Computed values

| compound | symmetry | system | method | work function φ [eV] |
|---|---|---|---|---|
| Pd$_4$AuIn | C2/m | (100) surface plane, 16.8 Å thick film | DFT-PBEsol | 4.6 |
| LaPdAuGe$_2$ | P4/nmm | (100) surface plane, 4.4 Å thick film | N12 | 3.7 |
| ScZrIrAg | F-43m | (110) surface, 4.7 Å film | r2SCAN+SOC | 3.7 |
| Hf4RhPd | Cmmm | (100) surface, 9.2 Å film | BEEF-vdW | 4.1 |